Simulation summary

We ran PET-OMat-S (machine-learned potential) on Fe2 Mn1 Ni8 [C2/m] (+2.4% uniaxial deformation along [100]) and found that its E(ε) − E(0) is 3.736 meV atom⁻¹ and its applied uniaxial stress (σ > 0 for tension) is 4.347 GPa.
We ran HSE06 on Ge1 Pb1 Si1 [P-3m1] (biaxial ε∥ = +1.2%, (0001) plane) and found that its average DOS within approximately ±0.2 eV of the Fermi level is 0.408 states/eV per atom and its average in-plane stress (tensile positive) is 0.587 GPa.
We ran RPA@r²SCAN on Ba2 S3 Sr1 [P-3m1] and found that its formation energy is -2.51 eV per atom.
We ran HSE06 on Al1 As1 Co2 Ta2 [Pmn21] and found that its computed band gap Eg is 1.30 eV.
We ran GLLB-SC on Cd1 Mg1 S2 [P3m1] (biaxial ε∥ = -1%, (10-10) plane) and found that its average electron effective mass is 0.24 mₑ.
We ran HSE06+D3 on Se5 Ta2 [Pmmn] (under biaxial strain of -3% in the (001) plane, other dimensions fixed) and found that its average electron effective mass is 0.34 mₑ.
When post-aragonite SrCO3 [Pmmn] is calculated with r²SCAN+rVV10 (remark: doubtful), the average electron effective mass is 1.88 mₑ.
We ran MS0 on As3 In8 Sb5 [C222] and found that its average DOS within approximately ±0.4 eV of the Fermi level is 0.413 states/eV per atom.